Computed values

compound; case; functional; remark; result
initially bare α-Al2O3(0001), after replacing 10.2 O per nm² by S; reaction O(surface) + H2S(g) → S(surface) + H2O(g), surface unit cell of 1.37 nm²; rev-vdW-DF2//r²SCAN+rVV10; "not checked against measurements; a rebuilt layer, which a real surface needn't reach"; "average ΔE of reaction over the coverage range from zero to the present coverage 0.72 eV; incremental reaction energy, averaged from 7.3 per nm² up to this coverage 1.09 eV"
18.8 O per nm² adsorbed on Ge(100)-(2×1) with both atoms of every dimer singly capped by Cl; reaction O(g) → O(surface), surface unit cell of 1.28 nm²; RPBE//r²SCAN+rVV10; "r2SCAN+rVV10 missed its lab check on metals; a rebuilt layer, which a real surface needn't reach"; average ΔE of reaction over the coverage range from zero to the present coverage -4.94 eV